Relaxed structures from a DFT study of these cases:
- H2O adsorbed on a full inhibitor layer of butanal (bound by butanal → C4H7O* + ½ H2; 5.6 per nm²) on bare TiN(100)
- the reaction C4H7O* + H2O → butanal + OH* at a full inhibitor layer of butanal (bound by butanal → C4H7O* + ½ H2; 5.6 per nm²) on bare TiN(100)

They can include metastable forms and reference structures, such as a clean host or a free molecule. Learned potentials proposed many of the starting structures, and made any amorphous part.

A slab (C40H70N80O10Ti80), relaxed in r2SCAN+rVV10 with the first 80 atoms held:
280
Lattice="13.3585 0 0 0 13.3585 0 0 0 30" pbc="T T F"
N 0 0 6
N 6.679 0 6
Ti 4.676 0.668 6
Ti 11.355 0.668 6
N 2.672 1.336 6
N 9.351 1.336 6
Ti 0.668 2.004 6
Ti 7.347 2.004 6
N 5.343 2.672 6
N 12.023 2.672 6
Ti 3.34 3.34 6
Ti 10.019 3.34 6
N 1.336 4.008 6
N 8.015 4.008 6
Ti 6.011 4.676 6
Ti 12.691 4.676 6
N 4.008 5.343 6
N 10.687 5.343 6
Ti 2.004 6.011 6
Ti 8.683 6.011 6
N 0 6.679 6
N 6.679 6.679 6
Ti 4.676 7.347 6
Ti 11.355 7.347 6
N 2.672 8.015 6
N 9.351 8.015 6
Ti 0.668 8.683 6
Ti 7.347 8.683 6
N 5.343 9.351 6
N 12.023 9.351 6
Ti 3.34 10.019 6
Ti 10.019 10.019 6
N 1.336 10.687 6
N 8.015 10.687 6
Ti 6.011 11.355 6
Ti 12.691 11.355 6
N 4.008 12.023 6
N 10.687 12.023 6
Ti 2.004 12.691 6
Ti 8.683 12.691 6
Ti 0 0 8.112
Ti 6.679 0 8.112
N 4.676 0.668 8.112
N 11.355 0.668 8.112
Ti 2.672 1.336 8.112
Ti 9.351 1.336 8.112
N 0.668 2.004 8.112
N 7.347 2.004 8.112
Ti 5.343 2.672 8.112
Ti 12.023 2.672 8.112
N 3.34 3.34 8.112
N 10.019 3.34 8.112
Ti 1.336 4.008 8.112
Ti 8.015 4.008 8.112
N 6.011 4.676 8.112
N 12.691 4.676 8.112
Ti 4.008 5.343 8.112
Ti 10.687 5.343 8.112
N 2.004 6.011 8.112
N 8.683 6.011 8.112
Ti 0 6.679 8.112
Ti 6.679 6.679 8.112
N 4.676 7.347 8.112
N 11.355 7.347 8.112
Ti 2.672 8.015 8.112
Ti 9.351 8.015 8.112
N 0.668 8.683 8.112
N 7.347 8.683 8.112
Ti 5.343 9.351 8.112
Ti 12.023 9.351 8.112
N 3.34 10.019 8.112
N 10.019 10.019 8.112
Ti 1.336 10.687 8.112
Ti 8.015 10.687 8.112
N 6.011 11.355 8.112
N 12.691 11.355 8.112
Ti 4.008 12.023 8.112
Ti 10.687 12.023 8.112
N 2.004 12.691 8.112
N 8.683 12.691 8.112
N 6.679 -0.001 10.23
Ti 4.667 0.651 10.218
Ti 11.371 0.657 10.222
N 2.674 1.34 10.227
N 9.354 1.331 10.24
Ti 0.667 1.984 10.22
Ti 7.349 2.025 10.209
N 5.339 2.667 10.24
N 12.022 2.675 10.225
Ti 3.346 3.363 10.212
Ti 10.003 3.352 10.208
N 1.327 4.006 10.25
Ti 6.016 4.671 10.234
Ti 12.678 4.709 10.209
Ti 2.012 6.015 10.241
Ti 8.706 6.005 10.23
Ti 4.671 7.343 10.234
Ti 11.356 7.354 10.229
Ti 0.644 8.67 10.23
Ti 7.352 8.708 10.233
Ti 3.369 10.03 10.23
Ti 10.031 9.998 10.228
N 1.339 10.677 10.24
Ti 6.006 11.334 10.214
Ti 12.69 11.361 10.231
N 10.685 12.016 10.235
Ti 1.993 12.689 10.223
Ti 8.679 12.671 10.217
N 8.012 4.013 10.264
N 4.01 5.348 10.267
N 10.688 5.349 10.261
N 0.003 6.683 10.273
N 6.689 6.684 10.266
N 2.669 8.024 10.265
N 9.35 8.012 10.273
N 5.347 9.343 10.269
N 12.025 9.352 10.274
N 8.02 10.688 10.267
N 4.007 12.025 10.263
N 0.002 13.354 10.268
Ti 6.672 0.004 12.2
Ti 2.664 1.332 12.206
Ti 12.033 2.648 12.196
N 12.678 4.649 12.242
Ti 1.331 10.7 12.218
Ti 10.697 12.041 12.219
N 4.675 0.68 12.317
N 11.351 0.672 12.347
Ti 9.335 1.334 12.295
N 0.667 2.004 12.33
N 7.326 1.981 12.283
Ti 5.341 2.674 12.298
N 3.309 3.32 12.281
N 10.043 3.328 12.261
Ti 1.33 4.014 12.3
N 6.041 4.674 12.322
N 2.028 6.012 12.327
N 8.68 5.984 12.287
Ti 6.674 6.67 12.29
N 4.679 7.323 12.315
N 11.358 7.351 12.317
Ti 2.689 8.01 12.323
N 0.675 8.695 12.347
N 7.334 8.699 12.29
N 3.329 10.044 12.288
N 10.027 10.035 12.307
N 6.012 11.372 12.303
N 12.696 11.366 12.323
N 2.003 12.694 12.32
N 8.686 12.707 12.312
Ti 8.016 3.993 12.435
Ti 4.003 5.328 12.439
Ti 13.342 6.69 12.44
Ti 10.692 5.313 12.547
Ti 9.378 8.02 12.463
Ti 5.361 9.361 12.455
Ti 8.019 10.711 12.538
Ti 4.011 12.048 12.542
Ti 0.006 0.012 12.598
Ti 12.034 9.361 12.595
O 8.214 3.59 14.346
O 4.146 4.958 14.344
O 0.083 6.314 14.314
O 9.094 7.927 14.303
O 5.094 9.235 14.334
O 0.028 0.025 14.421
O 10.729 5.237 14.364
O 11.959 9.37 14.413
O 7.97 10.819 14.368
O 3.981 12.157 14.383
H 7.883 0.945 14.701
H 3.74 2.315 14.702
C 9.09 2.68 14.701
H 12.91 3.726 14.746
C 8.892 1.331 14.79
C 4.979 4.028 14.77
C 0.868 5.37 14.782
C 4.74 2.693 14.888
H 10.088 3.063 14.933
C 0.572 4.051 14.933
H 3.465 7.104 14.851
C 7.934 7.804 14.935
C 3.897 9.18 14.875
C 3.082 8.105 15.034
H 9.857 12.795 15.033
H 5.968 4.38 15.073
H 1.867 5.692 15.087
H 7.817 5.697 15.088
H 7.459 8.744 15.202
H 3.522 10.137 15.231
H 10.903 0.822 15.293
C 7.326 6.648 15.28
H 5.677 0.824 15.371
H 1.506 2.169 15.393
H 0.967 7.895 15.429
H 6.625 11.942 15.439
C 9.893 0.445 15.467
C 7.446 11.223 15.521
C 3.412 12.488 15.54
H 2.519 13.114 15.464
C 10.634 5.579 15.645
C 11.392 9.566 15.602
C 5.633 1.852 15.749
H 6.642 2.263 15.728
H 10.76 10.456 15.666
C 13.204 13.324 15.741
C 1.458 3.193 15.785
H 2.47 3.598 15.752
H 5.274 6.252 15.844
H 10.222 6.573 15.813
C 1.867 8.28 15.908
H 0.003 11.257 15.905
H 1.696 9.354 16.054
H 13.051 0.934 16.216
C 6.184 6.692 16.255
H 11.427 3.81 16.448
C 13.201 12.188 16.444
H 5.94 7.737 16.464
H 12.181 7.871 16.53
C 11.008 4.79 16.661
C 11.561 8.756 16.653
H 8.657 10.016 16.699
C 7.866 10.761 16.706
H 4.731 11.398 16.727
C 3.859 12.048 16.725
C 9.612 0.354 16.967
H 8.565 0.105 17.144
H 4.083 1.518 17.237
C 5.125 1.839 17.193
C 0.996 3.165 17.244
H 2.246 6.537 17.159
H 13.335 2.785 17.345
C 2.056 7.609 17.27
H 9.813 1.316 17.446
H 6.806 4.922 17.353
H 10.224 12.943 17.442
H 5.19 2.843 17.62
C 6.552 5.967 17.551
H 1.007 4.175 17.659
H 5.714 1.158 17.814
H 1.651 2.534 17.85
H 2.912 8.037 17.799
H 1.168 7.729 17.895
H 6.559 11.945 17.9
C 12.934 12.087 17.91
H 2.298 12.922 17.86
H 7.423 6.429 18.023
C 10.886 8.969 17.97
H 10.468 9.98 18.013
C 7.299 11.147 18.028
H 11.995 11.537 18.049
C 3.211 12.344 18.034
C 10.871 5.167 18.096
H 10.024 8.29 18.059
H 10.399 6.151 18.169
H 5.84 9.542 18.169
H 2.248 10.405 18.241
H 12.089 0.697 18.3
H 5.723 5.985 18.264
H 0.335 11.44 18.36
H 9.063 4.026 18.473
H 0.458 0.582 18.62
H 11.865 5.263 18.555
H 3.867 12.973 18.649
C 12.872 0.039 18.68
C 6.671 9.951 18.748
H 8.092 11.562 18.663
C 2.896 11.068 18.817
H 10.552 3.164 18.872
C 10.064 4.142 18.895
H 7.405 9.151 18.874
H 3.812 10.517 19.039
H 12.672 9.403 19.131
H 12.193 7.707 19.152
C 11.812 8.731 19.161
H 6.302 10.229 19.738
H 12.66 13.209 19.734
H 2.403 11.295 19.766
H 9.965 4.44 19.94
H 11.29 8.885 20.108

A slab (C40H70N80O10Ti80), relaxed in r2SCAN+rVV10 with the first 80 atoms held:
280
Lattice="13.3585 0 0 0 13.3585 0 0 0 30" pbc="T T F"
N 0 0 6
N 6.679 0 6
Ti 4.676 0.668 6
Ti 11.355 0.668 6
N 2.672 1.336 6
N 9.351 1.336 6
Ti 0.668 2.004 6
Ti 7.347 2.004 6
N 5.343 2.672 6
N 12.023 2.672 6
Ti 3.34 3.34 6
Ti 10.019 3.34 6
N 1.336 4.008 6
N 8.015 4.008 6
Ti 6.011 4.676 6
Ti 12.691 4.676 6
N 4.008 5.343 6
N 10.687 5.343 6
Ti 2.004 6.011 6
Ti 8.683 6.011 6
N 0 6.679 6
N 6.679 6.679 6
Ti 4.676 7.347 6
Ti 11.355 7.347 6
N 2.672 8.015 6
N 9.351 8.015 6
Ti 0.668 8.683 6
Ti 7.347 8.683 6
N 5.343 9.351 6
N 12.023 9.351 6
Ti 3.34 10.019 6
Ti 10.019 10.019 6
N 1.336 10.687 6
N 8.015 10.687 6
Ti 6.011 11.355 6
Ti 12.691 11.355 6
N 4.008 12.023 6
N 10.687 12.023 6
Ti 2.004 12.691 6
Ti 8.683 12.691 6
Ti 0 0 8.112
Ti 6.679 0 8.112
N 4.676 0.668 8.112
N 11.355 0.668 8.112
Ti 2.672 1.336 8.112
Ti 9.351 1.336 8.112
N 0.668 2.004 8.112
N 7.347 2.004 8.112
Ti 5.343 2.672 8.112
Ti 12.023 2.672 8.112
N 3.34 3.34 8.112
N 10.019 3.34 8.112
Ti 1.336 4.008 8.112
Ti 8.015 4.008 8.112
N 6.011 4.676 8.112
N 12.691 4.676 8.112
Ti 4.008 5.343 8.112
Ti 10.687 5.343 8.112
N 2.004 6.011 8.112
N 8.683 6.011 8.112
Ti 0 6.679 8.112
Ti 6.679 6.679 8.112
N 4.676 7.347 8.112
N 11.355 7.347 8.112
Ti 2.672 8.015 8.112
Ti 9.351 8.015 8.112
N 0.668 8.683 8.112
N 7.347 8.683 8.112
Ti 5.343 9.351 8.112
Ti 12.023 9.351 8.112
N 3.34 10.019 8.112
N 10.019 10.019 8.112
Ti 1.336 10.687 8.112
Ti 8.015 10.687 8.112
N 6.011 11.355 8.112
N 12.691 11.355 8.112
Ti 4.008 12.023 8.112
Ti 10.687 12.023 8.112
N 2.004 12.691 8.112
N 8.683 12.691 8.112
Ti 4.658 0.631 10.212
Ti 11.362 0.661 10.219
N 2.674 1.342 10.232
N 9.355 1.33 10.247
Ti 0.67 1.984 10.218
Ti 7.369 2.02 10.202
N 5.339 2.662 10.229
N 12.021 2.677 10.226
Ti 3.336 3.375 10.214
Ti 10 3.354 10.209
N 1.327 4.007 10.244
Ti 6.011 4.677 10.215
Ti 12.685 4.713 10.211
Ti 2.02 6.009 10.24
Ti 8.715 6.011 10.221
N 6.688 6.687 10.245
Ti 4.659 7.343 10.227
Ti 11.35 7.357 10.238
Ti 0.643 8.665 10.232
Ti 7.36 8.715 10.227
Ti 3.371 10.037 10.225
Ti 10.026 9.989 10.239
N 1.337 10.676 10.243
Ti 6.013 11.33 10.216
Ti 12.685 11.359 10.231
N 10.681 12.014 10.24
Ti 1.984 12.691 10.224
Ti 8.677 12.665 10.226
N 6.679 13.355 10.232
N 8.011 4.016 10.261
N 4.013 5.346 10.264
N 10.69 5.35 10.262
N 0.004 6.684 10.281
N 2.666 8.028 10.261
N 9.35 8.012 10.278
N 5.348 9.342 10.269
N 12.023 9.351 10.276
N 8.022 10.685 10.272
N 4.006 12.022 10.263
N 13.355 13.356 10.262
Ti 2.66 1.335 12.214
Ti 5.346 2.664 12.205
Ti 12.036 2.653 12.196
N 12.685 4.653 12.236
Ti 6.665 6.672 12.215
Ti 1.327 10.703 12.223
Ti 10.69 12.043 12.223
Ti 6.676 13.357 12.204
N 4.679 0.687 12.32
N 11.345 0.677 12.335
Ti 9.325 1.346 12.308
N 0.665 2.004 12.322
N 7.322 1.982 12.281
N 3.333 3.319 12.338
N 10.037 3.335 12.267
Ti 1.342 4.013 12.298
N 6.026 4.666 12.327
N 2.044 6.014 12.304
N 8.666 5.993 12.296
N 4.684 7.333 12.299
N 11.365 7.346 12.324
Ti 2.693 8.018 12.306
N 0.673 8.689 12.349
N 7.335 8.677 12.321
N 3.331 10.046 12.298
N 10.023 10.033 12.318
N 6.017 11.367 12.299
N 12.692 11.366 12.319
N 1.993 12.698 12.314
N 8.682 12.706 12.335
Ti 8.005 4.014 12.441
Ti 4.028 5.322 12.53
Ti 10.698 5.313 12.525
Ti 13.35 6.683 12.459
Ti 5.358 9.358 12.472
Ti 4.005 12.035 12.507
Ti 13.351 0.012 12.581
Ti 9.348 8.007 12.553
Ti 12.033 9.358 12.59
Ti 8.017 10.702 12.567
O 8.156 3.651 14.34
O 10.796 5.25 14.346
O 0.179 6.259 14.319
O 13.319 0.007 14.4
O 4.179 5.221 14.378
O 9.148 7.929 14.364
O 5.092 9.28 14.351
O 11.979 9.418 14.411
O 7.958 10.792 14.397
O 4.032 12.228 14.365
C 9.067 2.783 14.716
H 12.956 3.685 14.698
C 0.967 5.283 14.723
H 3.365 7.237 14.732
C 0.641 3.964 14.827
H 3.699 0.839 14.879
H 7.909 1.02 14.865
C 8.913 1.438 14.876
H 10.058 3.211 14.889
H 1.466 2.002 15.03
H 5.984 4.449 14.996
H 1.985 5.575 14.992
C 3.046 8.235 15.035
H 7.224 8.261 14.994
C 3.936 9.257 14.979
H 10.984 0.959 15.136
H 9.908 12.935 15.229
C 4.071 13.228 15.238
C 4.997 4.765 15.338
C 8.199 7.885 15.31
H 0.929 8.047 15.342
H 6.9 12.289 15.327
H 2.588 3.312 15.415
H 10.641 10.585 15.44
H 1.663 11.656 15.357
C 10.011 0.63 15.517
C 1.548 2.983 15.512
C 11.098 5.75 15.54
C 11.404 9.809 15.548
H 3.682 10.201 15.471
C 7.545 11.421 15.497
H 11.191 6.835 15.563
C 0.115 13.009 15.676
C 1.812 8.396 15.878
H 1.657 9.463 16.052
C 1.01 12.112 16.099
H 12.805 0.167 16.362
H 5.596 7.252 16.536
C 4.537 13.123 16.489
H 11.193 3.924 16.574
C 4.646 4.723 16.63
C 11.285 5.006 16.638
C 8.431 7.468 16.561
H 6.851 2.943 16.676
C 11.7 9.278 16.74
C 7.873 11.039 16.739
H 7.48 4.575 16.811
H 9.431 7.133 16.807
H 12.449 8.491 16.769
H 8.469 10.137 16.848
H 4.894 12.152 16.821
H 3.653 5.076 16.899
H 6.034 8.925 16.874
C 9.983 0.743 17.041
H 4.173 1.801 16.966
C 1.192 2.834 16.992
H 0.145 2.545 17.115
H 1.964 6.593 17.092
C 1.904 7.676 17.225
C 6.917 3.805 17.344
C 6.029 7.915 17.287
H 8.985 0.534 17.424
C 4.611 0.914 17.437
H 10.249 1.757 17.351
H 10.679 0.043 17.511
H 1.812 2.073 17.47
H 1.337 3.782 17.517
C 1.197 11.709 17.524
H 5.663 1.169 17.624
H 0.963 10.641 17.624
C 7.431 7.472 17.668
H 6.986 12.714 17.703
C 5.535 4.295 17.752
H 1.025 7.879 17.843
H 2.792 7.993 17.778
H 2.265 11.79 17.766
H 11.642 6.68 17.885
C 11.598 5.59 17.974
C 11.019 9.651 18.022
H 10.668 10.687 17.967
C 7.468 11.771 17.976
H 7.398 6.472 18.118
H 10.114 9.04 18.149
H 7.494 3.508 18.222
H 5.371 7.907 18.159
H 5.024 3.518 18.334
H 12.596 5.269 18.301
H 5.632 5.138 18.449
H 5.607 10.73 18.436
H 12.663 12.327 18.385
H 0.558 0.208 18.459
H 7.816 8.117 18.473
H 8.371 12.042 18.538
C 0.374 12.492 18.536
H 2.878 0.453 18.668
C 3.946 0.636 18.785
H 9.578 5.539 18.769
C 6.557 10.976 18.914
C 10.577 5.195 19.042
H 10.532 4.108 19.153
H 7.026 10.036 19.209
H 12.824 10.026 19.183
C 11.902 9.448 19.25
H 4.383 13.11 19.256
H 12.18 8.396 19.355
H 4.074 1.477 19.47
H 0.616 12.182 19.553
H 6.348 11.545 19.823
H 10.835 5.62 20.015
H 11.382 9.745 20.163

A slab (C36H64N80O10Ti80), relaxed in r2SCAN+rVV10 with the first 80 atoms held:
270
Lattice="13.3585 0 0 0 13.3585 0 0 0 30" pbc="T T F"
N 0 0 6
N 6.679 0 6
Ti 4.676 0.668 6
Ti 11.355 0.668 6
N 2.672 1.336 6
N 9.351 1.336 6
Ti 0.668 2.004 6
Ti 7.347 2.004 6
N 5.343 2.672 6
N 12.023 2.672 6
Ti 3.34 3.34 6
Ti 10.019 3.34 6
N 1.336 4.008 6
N 8.015 4.008 6
Ti 6.011 4.676 6
Ti 12.691 4.676 6
N 4.008 5.343 6
N 10.687 5.343 6
Ti 2.004 6.011 6
Ti 8.683 6.011 6
N 0 6.679 6
N 6.679 6.679 6
Ti 4.676 7.347 6
Ti 11.355 7.347 6
N 2.672 8.015 6
N 9.351 8.015 6
Ti 0.668 8.683 6
Ti 7.347 8.683 6
N 5.343 9.351 6
N 12.023 9.351 6
Ti 3.34 10.019 6
Ti 10.019 10.019 6
N 1.336 10.687 6
N 8.015 10.687 6
Ti 6.011 11.355 6
Ti 12.691 11.355 6
N 4.008 12.023 6
N 10.687 12.023 6
Ti 2.004 12.691 6
Ti 8.683 12.691 6
Ti 0 0 8.112
Ti 6.679 0 8.112
N 4.676 0.668 8.112
N 11.355 0.668 8.112
Ti 2.672 1.336 8.112
Ti 9.351 1.336 8.112
N 0.668 2.004 8.112
N 7.347 2.004 8.112
Ti 5.343 2.672 8.112
Ti 12.023 2.672 8.112
N 3.34 3.34 8.112
N 10.019 3.34 8.112
Ti 1.336 4.008 8.112
Ti 8.015 4.008 8.112
N 6.011 4.676 8.112
N 12.691 4.676 8.112
Ti 4.008 5.343 8.112
Ti 10.687 5.343 8.112
N 2.004 6.011 8.112
N 8.683 6.011 8.112
Ti 0 6.679 8.112
Ti 6.679 6.679 8.112
N 4.676 7.347 8.112
N 11.355 7.347 8.112
Ti 2.672 8.015 8.112
Ti 9.351 8.015 8.112
N 0.668 8.683 8.112
N 7.347 8.683 8.112
Ti 5.343 9.351 8.112
Ti 12.023 9.351 8.112
N 3.34 10.019 8.112
N 10.019 10.019 8.112
Ti 1.336 10.687 8.112
Ti 8.015 10.687 8.112
N 6.011 11.355 8.112
N 12.691 11.355 8.112
Ti 4.008 12.023 8.112
Ti 10.687 12.023 8.112
N 2.004 12.691 8.112
N 8.683 12.691 8.112
Ti 4.672 0.674 10.222
Ti 11.374 0.656 10.218
N 2.673 1.338 10.231
N 9.35 1.331 10.248
Ti 0.672 1.997 10.224
Ti 7.327 2.03 10.203
N 5.339 2.671 10.249
N 12.021 2.676 10.225
Ti 3.361 3.337 10.22
Ti 10 3.351 10.211
Ti 6.029 4.649 10.226
Ti 12.682 4.705 10.211
N 4.013 5.35 10.24
Ti 1.987 6.012 10.233
Ti 8.7 6.009 10.237
Ti 4.695 7.361 10.23
Ti 11.357 7.351 10.235
N 2.669 8.022 10.247
Ti 0.636 8.676 10.225
Ti 7.352 8.699 10.237
Ti 3.367 10.032 10.215
Ti 10.028 9.994 10.232
N 1.339 10.681 10.24
Ti 6.007 11.325 10.212
Ti 12.686 11.36 10.232
N 10.684 12.015 10.235
Ti 1.993 12.696 10.226
Ti 8.684 12.674 10.218
N 6.679 13.354 10.229
N 1.336 4.005 10.253
N 8.018 4.01 10.266
N 10.688 5.348 10.262
N 6.69 6.673 10.266
N 13.357 6.685 10.272
N 9.351 8.009 10.284
N 5.347 9.345 10.267
N 12.02 9.352 10.276
N 8.021 10.686 10.263
N 4.008 12.031 10.265
N 0.003 13.357 10.269
Ti 6.677 0.007 12.197
Ti 2.665 1.347 12.218
Ti 12.032 2.65 12.195
Ti 4.021 5.325 12.221
Ti 1.332 10.699 12.219
Ti 10.694 12.037 12.22
N 4.677 0.682 12.297
N 11.344 0.673 12.342
Ti 9.345 1.323 12.293
N 0.67 2.009 12.331
N 7.326 1.979 12.254
N 3.326 3.347 12.339
N 10.049 3.322 12.257
Ti 1.334 4.03 12.32
N 12.689 4.655 12.258
N 2.039 6.019 12.314
N 8.692 5.977 12.272
Ti 6.677 6.674 12.324
N 4.679 7.321 12.334
N 11.356 7.351 12.333
Ti 2.684 8.016 12.263
N 0.675 8.697 12.337
N 7.328 8.693 12.28
N 3.328 10.035 12.286
N 10.021 10.027 12.316
N 6.017 11.369 12.292
N 12.695 11.364 12.322
N 2.002 12.695 12.325
N 8.685 12.702 12.316
Ti 8.009 3.981 12.439
N 6.013 4.66 12.356
Ti 13.356 6.695 12.434
Ti 10.699 5.312 12.548
Ti 9.369 8.013 12.482
Ti 5.334 9.349 12.466
Ti 8.015 10.709 12.533
Ti 4.011 12.023 12.492
Ti 0.003 0.015 12.582
Ti 5.335 2.659 12.615
Ti 12.032 9.358 12.599
O 8.242 3.553 14.325
O 0.193 6.376 14.343
O 8.965 7.876 14.335
O 5.074 9.348 14.341
O 4.056 12.181 14.349
O 13.346 0.057 14.405
O 5.275 2.572 14.43
O 10.74 5.231 14.364
O 11.966 9.384 14.416
O 7.958 10.781 14.364
H 3.148 7.517 14.578
C 9.074 2.611 14.698
H 13.098 3.766 14.742
H 7.809 5.541 14.739
H 7.743 0.985 14.812
C 1.003 5.446 14.766
C 7.735 7.64 14.772
C 8.788 1.286 14.856
H 4.871 1.844 14.931
H 10.102 2.942 14.885
C 0.763 4.106 14.881
H 5.201 5.555 14.914
C 7.171 6.406 14.878
H 9.659 12.699 14.995
H 2.004 5.787 15.068
C 3.017 8.451 15.137
H 7.164 8.524 15.053
C 4.019 9.356 15.125
H 10.795 0.664 15.235
H 6.273 11.475 15.296
C 3.633 12.949 15.341
H 1.681 2.226 15.392
H 2.547 13.074 15.403
C 9.777 0.329 15.459
C 7.235 10.988 15.464
H 2.705 3.627 15.65
C 10.588 5.538 15.648
C 5.856 6.16 15.561
H 0.94 8.293 15.606
C 11.441 9.603 15.62
C 1.673 3.267 15.736
H 5.34 7.105 15.742
H 10.902 10.549 15.719
H 0.315 11.228 15.738
C 13.326 13.277 15.728
H 10.09 6.491 15.825
H 3.97 10.203 15.816
C 1.878 8.55 16.105
H 5.507 0.002 16.206
C 4.432 0.163 16.259
H 13.148 0.845 16.275
H 11.501 3.82 16.432
H 1.785 9.594 16.424
C 0.159 12.11 16.354
H 12.075 7.812 16.484
C 11.546 8.749 16.644
H 6.528 4.423 16.662
C 11.004 4.761 16.657
C 7.616 10.576 16.678
H 8.563 10.048 16.767
C 6.044 5.381 16.863
C 9.604 0.182 16.971
H 2.222 6.626 17.077
C 1.217 3.337 17.199
H 8.588 13.224 17.215
H 2.805 0.997 17.308
H 0.211 2.927 17.319
H 5.083 5.186 17.345
C 2.064 7.673 17.346
C 3.891 0.937 17.416
H 4.268 1.968 17.398
H 10.293 12.789 17.368
H 9.796 1.134 17.471
H 1.181 4.379 17.528
H 6.67 5.944 17.561
H 5.724 8.803 17.65
H 5.873 11.303 17.649
C 0.156 11.918 17.834
H 1.886 2.792 17.866
H 2.938 7.996 17.917
C 6.754 10.699 17.888
H 1.187 7.722 17.996
C 10.915 8.985 17.977
H 10.581 10.027 18.049
C 10.79 5.097 18.093
H 10.004 8.375 18.066
H 12.721 11.204 18.085
H 1.087 11.411 18.124
H 10.301 6.073 18.166
H 8.976 3.933 18.347
H 12.403 0.325 18.444
C 6.311 9.328 18.408
H 0.796 0.534 18.478
H 11.757 5.191 18.605
H 7.176 8.704 18.645
H 7.288 11.226 18.69
C 13.347 13.181 18.666
C 4.238 0.306 18.765
H 10.449 3.068 18.79
C 9.954 4.042 18.82
H 3.83 12.653 18.833
H 5.32 0.238 18.898
H 12.138 7.594 19.101
C 11.836 8.642 19.147
H 12.744 9.247 19.127
H 5.704 9.42 19.311
H 3.834 0.895 19.59
H 13.354 12.942 19.73
H 9.805 4.307 19.869
H 11.337 8.805 20.105
